CoPZr (No. 194)
functional: r2SCAN
average interband dielectric loss factor ε″ over the 800–2500 nm band: 27

Co2FeAl (P4/mmm)
functional: r2SCAN
average interband dielectric loss factor ε″ over the 800–2500 nm band: 20

Bi2SnTi6 (No. 189)
functional: r2SCAN
average interband dielectric loss factor ε″ over the 800–2500 nm band: 43

AlBi3Hf2 (No. 115)
functional: r2SCAN
average interband dielectric loss factor ε″ over the 800–2500 nm band: 23